{"compound": "ZnEuGeS4", "space_group": "Fddd", "method": "revPBE+D3", "Eu spin moment [Bohr magnetons]": 6.70}
{"compound": "Zn2MoO7Te", "space_group": "P21", "method": "PBE+U", "lattice parameter a [Å]": 5.212, "b [Å]": 8.762, "c [Å]": 7.402, "angle β between lattice vectors a and c [deg]": 100.90}
{"compound": "CdTm2S4 thiospinel", "method": "PBE", "E_form [eV per atom]": -1.69}
{"compound": "AuBe5-type ZrNi5", "space_group": "F-43m", "method": "RPBE", "volume per atom [A^3/atom]": 12.9}